{"compound": "underdense amorphous InGaZnO4 of density 5.53 g/cm³", "system": "Ga atom (bonded to 4 O; 3.06 Å from the defect) at interstitial H (charge -1; as H on metal; nearest metals Ga at 1.6 Å, Zn at 1.7 Å, Ga at 3.1 Å, Ga at 3.1 Å and Ga at 3.1 Å)", "method": "HSE06 on r2SCAN geometries", "remark": "such values missed their lab check; a learned potential made the glass; usually not the lowest form at this charge", "⁷¹Ga quadrupole coupling C_Q (eQV_zz/h) [MHz]": 16.9}